Computed values

Compound, Symmetry, System, Theory, Remark, Result
La₈Ir₃Te₄Se, R-3m, -, GGA-PBEsol, -, density of states within about 0.4 eV of the Fermi level 0.707 states/eV per atom
CuPtSb, Cmce, -, r2SCAN+D3(BJ), doubtful: it includes the strain energy of another functional's geometry, formation energy -0.24 eV/atom
TaNbMnRu₃, I4/mmm, -, MACE-MPA-0 (machine-learned potential), -, volume 15.4 Å³/atom
Ru₂PtNiAl₄, P4/mmm, -, r2SCAN+rVV10, -, density of states within about 0.2 eV of the Fermi level 0.253 states/eV per atom
Cd3Hg3S4Se2, P1, -, HSE06 hybrid DFT, -, formation energy -0.49 eV/atom
LaTa₂Ru₃, P4/mmm, "(110) slab, slab thickness = 8.9 Å", r2SCAN+SOC, doubtful: it includes the strain energy of another functional's geometry, surface energy 2.03 J/m2
Ta₈CrMo₁₁C₈N₁₂, P3m1, -, r2SCAN meta-GGA, -, density of states within about 0.4 eV of the Fermi level 0.231 states/eV per atom
Mg2Zn3Al, R-3m, "Hg substituting for Zn, 1 in 12", GGA-PBEsol, -, density of states within about 0.4 eV of the Fermi level 0.333 states/eV per atom
CsAgC₂, P4₂/mmc, "As_C, 1 out of 16", r2SCAN meta-GGA, -, substitution energy 1.61 eV
half-Heusler HfRhAs, F-43m, -, GAM, -, elastic constant C44 71.12 GPa; Poisson's ratio (Hill average) 0.329; longitudinal speed of sound in a polycrystal 4.400 km/s; transverse speed of sound in a polycrystal 2.221 km/s; elastic Debye temperature 279.5 K
Zr₃Ti₂N₅, I4/mmm, -, DFT-LDA, doubtful: it includes the strain energy of another functional's geometry, formation energy -2.17 eV/atom
La₂CoCuO₆, R-3, -, GGA-PBEsol, -, lowest optical phonon at the zone centre (negative if imaginary) 82.24 cm⁻¹
LaLuTa₂O₈, P2, "Hf_Ta (site 2 of 2), 1 out of 4", BLYP, -, net spin moment of the cell 0.958 μB; largest spin moment on one atom 0.298 μB
MoPd4, R-3m, -, HSE03, -, density of states within about 0.2 eV of the Fermi level 0.929 states/eV per atom
Sc₅SnBi₄, I4/m, "Pb_Bi, 1 out of 12", r2SCAN meta-GGA, -, lattice constant a 9.466 Å; lattice constant c 5.982 Å; mean distance from the doped site to its 6 nearest neighbours 3.003 Å; change in volume per atom -0.190 %
NaAgN₂O₄, Fdd2, "(100) slab, slab thickness = 7.7 Å", r2SCAN meta-GGA, -, electron affinity 3.40 eV
Mg4HfZrTi2O12, R3, -, SevenNet-0+D3(BJ) (machine-learned potential), -, bulk modulus 165 GPa
BaSrTe₂, R3m, "(11-20) slab, slab thickness = 4.7 Å", HISS, -, ionization potential 4.90 eV
Ra₂LaOsO₆, Fm-3m, "neutral Cuᵢ, simulation box of 30 atoms", GGA-PBEsol, not the ground state, density of states within about 0.4 eV of the Fermi level 0.258 states/eV per atom; spin polarisation near the Fermi level -17.98 %; net spin moment of the cell 7.975 μB; largest spin moment on one atom 1.389 μB
In7GaSe8, -, "neutral Ga-on-Se antisite (site 3 of 4) in a sheet, 32-atom cell, from the pure elements", GGA-PBEsol, -, formation energy 3.04 eV
La₄Y₄SnGe₃O₂, Amm2, -, SevenNet-0 (machine-learned potential), -, volume 25.4 Å³/atom
TaW₂MoP₄, P-6m2, "(11-20) slab, slab thickness = 8.1 Å", r2SCAN meta-GGA, -, work function 4.54 eV
Fe₂PtPdNi₂, P4/mmm, -, DFT-LDA, doubtful: it includes the strain energy of another functional's geometry, formation energy 0.03 eV/atom
Ti₃MoAl₂, P-3m1, "(10-10) slab, slab thickness = 11.6 Å", DFT-LDA, doubtful: it includes the strain energy of another functional's geometry, surface energy 2.58 J/m2